Q: What does B3LYP-D4/C-PCM give for the transition state in the aqueous cleavage of the In-N bond of In(NH2)2(NH3)-NHIn(NH2)2(NH3) (a cluster model of InN) by water (3 further explicit waters, in pure water, hydrolysis; at this point: In-N breaks)?
A: The In–N(leaving group) distance is 3.050 angstrom and the absolute value of the imaginary frequency is 123 1/cm.